Computed values

At the r2SCAN level, As2 O6 Ru1 (space group P3̄1m, No. 162) shows a magnetization M of 0.0 μB/atom. According to a switching path (energies and Berry phases in r²SCAN+rVV10), Ge2 Pb1 Se3 (space group Ama2, No. 40) has an intrinsic coercive field of 3.4 MV/cm. According to r²SCAN+rVV10, half-Heusler yttrium palladium bismuthide (space group F4̄3m, No. 216) has a density of 9.11 g/cm3, a ΔE vs. competing phases of -137 meV per atom and an E_coh per atom of 4.83 eV atom⁻¹. At the r²SCAN+rVV10 level, Ba2NHI2 (space group P21/c) shows a pressure coefficient of the mean refractive index of 28.47 10⁻³ per GPa, a maximum acousto-optic figure of merit M_2 for longitudinal waves of 32.9 10⁻¹⁵ s³/kg and a max. Brillouin FOM (n⁷p²/ρv) of 435.4 10⁻⁹ m² s/kg.